Q: What does TASK on r²SCAN geometries give for 3.0×10²¹ cm⁻³ Al-doped SiC (polytype 4H, P63mc, C-site dopant fraction 6.25%) (periodically repeated neutral dopants, h site coordinated by 4 Si, r2SCAN lattice constants of the pristine host, site symmetry 3m, no SOC) (remark: not checked against measurements; another form is close in energy, and other methods may prefer it; one dopant per cell can't show mixed charge states)?
A: The number of free carriers per dopant in the host's bands is 0.00.

Task: estimate the TASK on r²SCAN geometries result for 3C-SiC (F-43m) with In on 1.56% of the C sites (7.6×10²⁰ cm⁻³) (periodic array of neutral dopants, at the undoped r2SCAN lattice, no spin-orbit coupling) (remark: not checked against measurements; one dopant per cell can't show mixed charge states).
Answer: number of free carriers per dopant in the host's bands 0.00

Task: estimate the TASK on r²SCAN geometries result for ZnO (P63mc) with Be on 2.78% of the Zn sites (1.2×10²¹ cm⁻³) (periodic array of neutral dopants, at the undoped r2SCAN lattice, no spin-orbit coupling) (remark: not checked against measurements).
Answer: number of free carriers per dopant in the host's bands 0.00

Q: What does HSE06 on r²SCAN geometries give for N-doped SiGe (F-43m, 7.3×10²⁰ cm⁻³, 3.12% of Si sites substituted) (ordered alloy phase, periodic dopants in the neutral charge state, undoped r2SCAN lattice vectors, spin-orbit effects omitted) (remark: not checked against measurements; one dopant per cell can't show mixed charge states)?
A: The number of free carriers per dopant in the host's bands is 0.00.

Q: What does LAK on r²SCAN geometries give for hexagonal SiC (4H, P6₃mc) containing 3.8×10²⁰ Sn atoms/cm³ in place of 0.781% of the Si atoms (periodically repeated neutral dopants, h site coordinated by 4 C, r2SCAN lattice constants of the pristine host, site symmetry 3m, no SOC) (remark: not checked against measurements; another form is close in energy, and other methods may prefer it)?
A: The number of free carriers per dopant in the host's bands is 0.00.

Q: What does TASK on r²SCAN geometries give for diamond (space group Fd-3m) doped with 0.781 at.% substitutional nitrogen on carbon sites (1.4×10²¹ atoms/cm³) (periodic dopant array, charge state q = 0, cell fixed to the undoped r2SCAN lattice, local symmetry 3m, no SOC) (remark: not checked against measurements; one dopant per cell can't show mixed charge states)?
A: The number of free carriers per dopant in the host's bands is 0.00.

Task: estimate the TASK on r²SCAN geometries result for heavily sulfur-doped β-Ga₂O₃ (C2/m) with dopants occupying 5.56% of the oxygen sites (3.2×10²¹ atoms/cm³) (periodic array of neutral dopants, site beside 3 Ga (1 of them tetrahedral), at the undoped r2SCAN lattice, no spin-orbit coupling) (remark: not checked against measurements).
Answer: number of free carriers per dopant in the host's bands 0.00

Task: estimate the r²SCAN result for C-doped SiGe (F-43m, 7.3×10²⁰ cm⁻³, 3.12% of Ge sites substituted) (ordered alloy phase, periodic dopants in the neutral charge state, undoped r2SCAN lattice vectors, spin-orbit effects omitted) (remark: not checked against measurements).
Answer: number of free carriers per dopant in the host's bands 0.00

Q: What does r²SCAN give for GaAs (F-43m) with 6.25% of the Ga atoms replaced by B (1.4×10²¹ cm⁻³) (periodically repeated neutral dopants, lattice constants fixed at the undoped r2SCAN values, no SOC) (remark: not checked against measurements)?
A: The number of free carriers per dopant in the host's bands is 0.00.

Task: estimate the HSE06 on r²SCAN geometries result for SiGe (F-43m) with Sn on 1.56% of the Si sites (3.7×10²⁰ cm⁻³) (ordered alloy, periodic array of neutral dopants, at the undoped r2SCAN lattice, no spin-orbit coupling) (remark: not checked against measurements).
Answer: number of free carriers per dopant in the host's bands 0.00, theoretical band gap of the undoped host 1.092 eV and theoretical gap between the doped cell's filled and empty bands (at the sampled k-points) 1.074 eV

Task: estimate the HSE06 on r²SCAN geometries result for silicon-doped SnO₂ (space group P42/mnm) with 4.17% of the tin substituted (1.1×10²¹ dopant atoms/cm³) (periodically repeated neutral dopants, lattice constants fixed at the undoped r2SCAN values, no SOC) (remark: not checked against measurements).
Answer: number of free carriers per dopant in the host's bands 0.00, theoretical band gap of the undoped host 2.828 eV and theoretical gap between the doped cell's filled and empty bands (at the sampled k-points) 2.625 eV

Task: estimate the r²SCAN result for lead-doped SnO₂ (space group P42/mnm) with 4.17% of the tin substituted (1.1×10²¹ dopant atoms/cm³) (periodically repeated neutral dopants, lattice constants fixed at the undoped r2SCAN values, no SOC) (remark: not checked against measurements).
Answer: number of free carriers per dopant in the host's bands 0.00

Q: What does r²SCAN give for Sc-doped In₂O₃ (Ia-3, 6.25% of In sites substituted, 1.9×10²¹ cm⁻³) (neutral dopant in a periodic supercell, site coordinated by 6 O, undoped r2SCAN lattice parameters, site symmetry 2, without SOC) (remark: not checked against measurements; another form is close in energy, and other methods may prefer it)?
A: The number of free carriers per dopant in the host's bands is 0.00.

Q: What does LAK on r²SCAN geometries give for 3.0×10²¹ cm⁻³ Ga-doped SiC (polytype 4H, P63mc, C-site dopant fraction 6.25%) (periodically repeated neutral dopants, h site coordinated by 4 Si, r2SCAN lattice constants of the pristine host, site symmetry 3m, no SOC) (remark: not checked against measurements; another form is close in energy, and other methods may prefer it; one dopant per cell can't show mixed charge states)?
A: The number of free carriers per dopant in the host's bands is 0.00.

Q: What does LAK on r²SCAN geometries give for Si₃Ge (P-4m2) containing 1.5×10²¹ Sn atoms/cm³ in place of 12.5% of the Ge atoms (ordered alloy phase, periodic dopants in the neutral charge state, undoped r2SCAN lattice vectors, spin-orbit effects omitted) (remark: not checked against measurements)?
A: The number of free carriers per dopant in the host's bands is 0.00.

Q: What does HSE06 on r²SCAN geometries give for SnO2 (P42/mnm) with Ce on 3.12% of the Sn sites (8.6×10²⁰ cm⁻³) (periodic array of neutral dopants, at the undoped r2SCAN lattice, no spin-orbit coupling) (remark: not checked against measurements)?
A: The number of free carriers per dopant in the host's bands is 0.00, the theoretical band gap of the undoped host is 2.827 eV and the theoretical gap between the doped cell's filled and empty bands (at the sampled k-points) is 3.015 eV.

Q: What does TASK on r²SCAN geometries give for SiGe (F-43m) with C on 1.56% of the Si sites (3.7×10²⁰ cm⁻³) (ordered alloy, periodic array of neutral dopants, at the undoped r2SCAN lattice, no spin-orbit coupling) (remark: not checked against measurements)?
A: The number of free carriers per dopant in the host's bands is 0.00.

Task: estimate the LAK on r²SCAN geometries result for heavily yttrium-doped β-Ga₂O₃ (C2/m) with dopants occupying 4.17% of the gallium sites (1.6×10²¹ atoms/cm³) (neutral dopants periodically arranged on Cs sites with 6-fold oxygen coordination, undoped lattice constants from r2SCAN, SOC omitted) (remark: not checked against measurements).
Answer: number of free carriers per dopant in the host's bands 0.00

Q: What does LAK on r²SCAN geometries give for 1.0×10²¹ cm⁻³ Al-doped SiC (polytype 4H, P63mc, C-site dopant fraction 2.08%) (periodically repeated neutral dopants, h site coordinated by 4 Si, r2SCAN lattice constants of the pristine host, site symmetry 3m, no SOC) (remark: not checked against measurements; another form is close in energy, and other methods may prefer it; one dopant per cell can't show mixed charge states)?
A: The number of free carriers per dopant in the host's bands is 0.00.

Q: What does LAK on r²SCAN geometries give for InGaZnO4 (R3m) with Al on 11.1% of the In sites (1.4×10²¹ cm⁻³) (crystal with Ga and Zn in separate layers, periodic array of neutral dopants, at the undoped r2SCAN lattice, no spin-orbit coupling) (remark: not checked against measurements)?
A: The number of free carriers per dopant in the host's bands is 0.00.

Task: estimate the TASK on r²SCAN geometries result for InP (F-43m) with 6.25% of the In atoms replaced by C (1.2×10²¹ cm⁻³) (periodic array of neutral dopants, at the undoped r2SCAN+rVV10 lattice, site symmetry 3m, no spin-orbit coupling) (remark: not checked against measurements; another form is close in energy, and other methods may prefer it; one dopant per cell can't show mixed charge states).
Answer: number of free carriers per dopant in the host's bands 0.00

Task: estimate the r²SCAN result for C-doped GaAs (F-43m, 8.1×10²⁰ cm⁻³, 3.7% of Ga sites substituted) (periodically repeated neutral dopants, lattice constants fixed at the undoped r2SCAN values, no SOC) (remark: not checked against measurements; one dopant per cell can't show mixed charge states).
Answer: number of free carriers per dopant in the host's bands 0.00

Task: estimate the LAK on r²SCAN geometries result for Zn-site-doped InGaZnO₄ (R3m, Mg/(Mg + Zn) = 6.25 at.%, N_Mg = 7.7×10²⁰ cm⁻³) (ordered uncharged dopants in a crystal with separate gallium and zinc layers, r2SCAN-optimized lattice of the undoped material, spin-orbit effects ignored) (remark: not checked against measurements).
Answer: number of free carriers per dopant in the host's bands 0.00

Task: estimate the r²SCAN result for SiGe (F-43m) with Sn on 0.926% of the Si sites (2.2×10²⁰ cm⁻³) (ordered alloy, periodic array of neutral dopants, at the undoped r2SCAN lattice, no spin-orbit coupling) (remark: not checked against measurements).
Answer: number of free carriers per dopant in the host's bands 0.00

Q: What does LAK on r²SCAN geometries give for 4H-SiC (P63mc) with Sn on 1.56% of the Si sites (7.6×10²⁰ cm⁻³) (periodic array of neutral dopants, site beside 4 C (hexagonal), at the undoped r2SCAN lattice, site symmetry 3m, no spin-orbit coupling) (remark: not checked against measurements; another form is close in energy, and other methods may prefer it)?
A: The number of free carriers per dopant in the host's bands is 0.00.

Task: estimate the TASK on r²SCAN geometries result for sulfur-doped SnO₂ (space group P42/mnm) with 3.12% of the oxygen substituted (1.7×10²¹ dopant atoms/cm³) (periodic array of neutral dopants, at the undoped r2SCAN lattice, site symmetry m, no spin-orbit coupling) (remark: not checked against measurements; another form is close in energy, and other methods may prefer it).
Answer: number of free carriers per dopant in the host's bands 0.00

Task: estimate the TASK on r²SCAN geometries result for Ge (Fd-3m) with N on 0.781% of the Ge sites (3.4×10²⁰ cm⁻³) (periodic array of neutral dopants, at the undoped r2SCAN lattice, no spin-orbit coupling, conduction band edge taken at L) (remark: not checked against measurements; one dopant per cell can't show mixed charge states).
Answer: number of free carriers per dopant in the host's bands 0.00

Q: What does r²SCAN give for N-doped SiGe (F-43m, 8.7×10²⁰ cm⁻³, 3.7% of Si sites substituted) (ordered alloy phase, periodic dopants in the neutral charge state, undoped r2SCAN lattice vectors, spin-orbit effects omitted) (remark: not checked against measurements; one dopant per cell can't show mixed charge states)?
A: The number of free carriers per dopant in the host's bands is 0.00.

Q: What does r²SCAN give for Si₃Ge (P-4m2) containing 1.5×10²¹ C atoms/cm³ in place of 4.17% of the Si atoms (ordered alloy, periodic array of neutral dopants, site beside 4 Si, at the undoped r2SCAN lattice, site symmetry -42m, no spin-orbit coupling) (remark: not checked against measurements; another form is close in energy, and other methods may prefer it)?
A: The number of free carriers per dopant in the host's bands is 0.00.

Q: What does LAK on r²SCAN geometries give for 3.0×10²¹ cm⁻³ N-doped SiC (polytype 4H, P63mc, Si-site dopant fraction 6.25%) (periodic supercell, dopant charge state q = 0, k site next to 4 C, undoped r2SCAN cell parameters, site point group Cs, SOC not included) (remark: not checked against measurements; another form is close in energy, and other methods may prefer it; one dopant per cell can't show mixed charge states)?
A: The number of free carriers per dopant in the host's bands is 0.00.

Q: What does r²SCAN give for In-site-doped InGaZnO₄ (R3m, Al/(Al + In) = 6.25 at.%, N_Al = 7.7×10²⁰ cm⁻³) (ordered uncharged dopants in a crystal with separate gallium and zinc layers, r2SCAN-optimized lattice of the undoped material, spin-orbit effects ignored) (remark: not checked against measurements)?
A: The number of free carriers per dopant in the host's bands is 0.00.

Task: estimate the LAK on r²SCAN geometries result for 4H-SiC (P63mc) with In on 2.78% of the C sites (1.3×10²¹ cm⁻³) (periodic array of neutral dopants, site beside 4 Si (hexagonal), at the undoped r2SCAN lattice, site symmetry 3m, no spin-orbit coupling) (remark: not checked against measurements; another form is close in energy, and other methods may prefer it; one dopant per cell can't show mixed charge states).
Answer: number of free carriers per dopant in the host's bands 0.00